Computed values

[SOGGA] Sc5AsTe5 (C2/m), (100) surface, 12.0 Å film: work function = 3.9 eV
[r2SCAN] TiV3 (Cmcm), (001) surface, 6.3 Å film: surface energy = 2.4 J/m²
[AM05] Zn₂Hg₂OF₆ (No. 227), neutral interstitial argon, 44-atom cell, from the pure elements (remark: doubtful: it includes the strain energy of another functional's geometry): formation energy = 3.8 eV
[r2SCAN+D3(BJ)] Pd₁₂VY₃ (No. 123), neutral vacancy on the palladium sublattice (site 1 of 5), 32-atom cell, from the pure elements (remark: doubtful: it includes the strain energy of another functional's geometry): formation energy = 1.9 eV
[r2SCAN+rVV10] HgO (No. 154), substitutional iridium impurity at the mercury site, 1 in 12: net spin moment of the cell = 1.042 μB
[LDA] HgPbSnO₂Cl₂ (No. 8) (remark: doubtful: it includes the strain energy of another functional's geometry): formation energy = -1.2 eV per atom
[TASK] Cd₃S₂Se (No. 43), substitutional antimony impurity at the selenium site, 1 in 4 (remark: doubtful: the moment doesn't fit the electron count, so bands are partly filled on this k-mesh): net spin moment of the cell = 0.778 μB, largest spin moment on one atom = 0.214 μB
[PBEsol] CrTl₂NaCl₆ (No. 164), (101̄0) surface, 17.9 Å film: surface energy = 0.1 J/m²
[r2SCAN] VHf₂S₄Te₂, 2D slab: work function = 5.7 eV
[PET-OMat-S (machine-learned potential)] Bi₅SnIn₂Ni₄ (No. 111): transverse speed of sound in a polycrystal = 1.289 km/s, elastic Debye temperature = 152.4 K
[r2SCAN] Pb₇SeTe₆ (No. 139), neutral vacancy on the lead sublattice (site 2 of 4), 28-atom cell: mean outward shift of the defect site's first shell of neighbours = 0.005 Å, largest shift of a host atom = 0.925 Å
[PET-OMat-S (machine-learned potential)] epsilon-InSe (No. 187), substitutional palladium impurity at the selenium site (site 1 of 2), 1 in 16 (remark: doubtful: it includes the strain energy of another functional's geometry): substitution energy = 1.7 eV
[r2SCAN] Cr₂Ti₂C₃ (No. 12), (001) surface, 9.6 Å film (remark: doubtful): mean distance to the nearest neighbour = 1.981 Å, distance between the film's outermost nuclei = 8.119 Å
[HISS+SOC] In2TeS4 (I4/m), (100) surface, 14.5 Å film: ionization energy = 7.1 eV
[PBEsol] In2GaAl2B3P8 (P222): electron effective mass = 0.35 electron masses
[PET-MAD-S 1.6 (machine-learned potential)] AlB2-type YB₂, (101̄1) surface, 20.5 Å film: surface energy = 2.0 J/m²
[r2SCAN] Fe₂SrOSe₂ (No. 59), substitutional phosphorus impurity at the selenium site, 1 in 8 (remark: not the ground state): lattice constant a = 3.951 Å, lattice constant b = 9.537 Å, lattice constant c = 6.632 Å, mean distance from the doped site to its 3 nearest neighbours = 2.352 Å, change in volume per atom = 0.351 %
[SevenNet-0 (machine-learned potential)] Sn₅Si₄Ge (No. 8): shear modulus (Hill average) = 15.83 GPa, Young's modulus (Hill average) = 43.22 GPa, highest zone-centre vibration of the computed cell = 448.4 cm⁻¹, energy of mixing from SnGe and SnSi in the Cm structure = 6.054 meV/atom, Poisson's ratio (Hill average) = 0.365, Vickers hardness (empirical estimate) = 2.390 GPa
[r2SCAN+D3(BJ)-ATM] CuCaSrN (No. 63): volume = 21 Å³ per atom
[rVV10] Sb₂SeTe₂ (No. 2), neutral vacancy on the antimony sublattice (next to 1 Se and 5 Te), 30-atom cell, from the pure elements: formation energy = 1.6 eV
[PBEsol] Ru₅CrSi₄ (No. 123), neutral vacancy on the chromium sublattice, 40-atom cell (remark: not the ground state; doubtful): density of states within about 0.4 eV of the Fermi level = 0.384 states/eV per atom
[r2SCAN] WNb, film with its surfaces parallel to the (111) planes, about 7 Å thick: density of states within about 0.2 eV of the Fermi level = 1.006 states/eV per atom
[r2SCAN] RuSrP (No. 129), (100) surface, 8.0 Å film: work function = 3.4 eV
[MS-B86bl] Mo2Re2S5Te3 (Pm), neutral Re vacancy (4-fold site), 48-atom cell: density of states within about 0.4 eV of the Fermi level = 0.344 states/eV per atom
[optPBE-vdW] Ag₂Au₃In₅Ni₂ (No. 44) (remark: doubtful: it includes the strain energy of another functional's geometry): energy of mixing from NiAu4Ag and NiIn4Ag in the P4/mmm structure = -52.81 meV/atom
[PET-OMAD-S (machine-learned potential)] Ga₃Ag₃Mg (No. 166): volume = 18 Å³ per atom
[r2SCAN] AlAu₃Pd (No. 12), neutral gold self-interstitial, 30-atom cell, from the pure elements: formation energy = 2.5 eV
[r2SCAN+rVV10] Zn₃HgCd₃Te₇ (No. 160), substitutional vanadium impurity at the zinc site (site 1 of 3), 1 in 9: net spin moment of the cell = 3 μB, largest spin moment on one atom = 2.663 μB
[SOGGA] InAg₂Ca (No. 194), (101̄0) surface, 8.2 Å film: theoretical band gap = 0.0 eV
[HSEsol] Cs3RbBr4 (Cmmm), Se substituting for Br (next to 5 Cs and 1 Rb), 1 in 16: theoretical widest gap near the Fermi level = 2.535 eV, theoretical gap between filled and empty levels = 1.538 eV, net spin moment of the cell = 1 μB, largest spin moment on one atom = 0.858 μB
[HSE06] Al₄Ni₂PtCo (No. 99) (remark: doubtful: it includes the strain energy of another functional's geometry): formation energy = -0.8 eV per atom
[HSE06] Sn₅Ge₃Si₄ (No. 6), substitutional bismuth impurity at the tin site (site 5 of 5), 1 in 10: density of states within about 0.4 eV of the Fermi level = 0.163 states/eV per atom